Compound	Symmetry	Case	observed	Theory	Remark	Result
stannite-type copper zinc germanium selenide	-	Cu-site Al, 1 in every 10 substituted	-	r2SCAN+rVV10	-	energy of substitution 0.1 eV
Pd<sub>4</sub>Pt<sub>5</sub>	No. 71	(001)-oriented surface, 11.7 Å thick layer	-	r²SCAN	-	calculated bandgap energy 0.0 eV
Ti<sub>5</sub>C<sub>4</sub>N	No. 166	C-site B (site 2 of 2), 1 in every 16 substituted	-	r²SCAN	-	D(E) averaged from about 0.4 eV below to about 0.4 eV above E<sub>F</sub> 0.189 states/eV per atom
Ca4MgTe5	R-3m	-	-	PET-MAD-S 1.6 (machine-learned potential)	-	C<sub>44</sub> 31.00 GPa; Poisson's ratio (Voigt–Reuss–Hill average) 0.241; aggregate compressional wave velocity V<sub>P</sub> 4.189 km/s; isotropic aggregate V<sub>S</sub> 2.447 km/s; Debye temperature Θ<sub>D</sub> from the average sound velocity 256.5 K
Al<sub>5</sub>Fe<sub>2</sub>Ti	No. 139	Al-site Ge (13-fold site), 1 in every 20 substituted	-	r²SCAN	doubtful: the cells may differ in a second way, such as a distortion that only some of them made, so their differences needn't come from the stated change	energy of substitution 0.6 eV
Pb2HfTiO6	Cm	neutral O vacancy (site 4 of 4), 30-atom cell, from the pure elements	-	HSE	doubtful: it includes the strain energy of another functional's geometry	energy of formation 5.3 eV
Nb<sub>3</sub>TaAsP<sub>3</sub>	No. 8	-	-	GGA-PBEsol	-	D(E) averaged from about 0.4 eV below to about 0.4 eV above E<sub>F</sub> 0.238 states/eV per atom
BeMgPo<sub>2</sub>	No. 115	-	-	DD-r2SCANH	-	calculated bandgap energy 2.1 eV
chalcopyrite copper aluminum ditelluride	-	Al-site Re, 1 in every 8 substituted	undoped CuAlTe2 (I-42d): band gap = 2.06 eV	GAM	-	calculated widest gap in the density of states around E<sub>F</sub> 0.336 eV; calculated energy separation between the highest filled and lowest empty states 0.336 eV
Nb<sub>8</sub>BC<sub>3</sub>	No. 12	-	-	MACE-MPA-0 (machine-learned potential)	-	E<sub>f</sub> -0.5 eV atom⁻¹
SnCo<sub>2</sub>Mn<sub>2</sub>Ti<sub>2</sub>Ge	No. 115	-	-	SOGGA	-	calculated bandgap energy 0.0 eV
X1-lanthanum oxyorthosilicate	-	Si-site Nb, 1 in every 4 substituted	-	r2SCAN+rVV10	doubtful: it includes the strain energy of another functional's geometry	energy of substitution 2.7 eV
ZrHfSSe<sub>3</sub>	No. 156	neutral S-site vacancy (next to 3 Zr), 48-atom supercell	-	rVV10	doubtful: the moment doesn't fit the electron count, so bands are partly filled on this k-mesh	net magnetic moment of the simulation cell (spin only) 1.05 Bohr magnetons; largest on-site spin moment 0.118 Bohr magnetons
BiCd<sub>2</sub>YO<sub>6</sub>	No. 146	neutral H at an interstitial site, 30-atom supercell	-	GGA-PBEsol	-	net magnetic moment of the simulation cell (spin only) 0.920 Bohr magnetons; largest on-site spin moment 0.166 Bohr magnetons
Mo<sub>2</sub>FeKO<sub>8</sub>	No. 164	-	-	LDA+U	-	magnetization M 0.4 μB per atom
Pb<sub>6</sub>STe<sub>5</sub>	No. 164	Pb-site Sb (site 2 of 3), 1 in every 24 substituted	-	r²SCAN	doubtful	energy of substitution 1.6 eV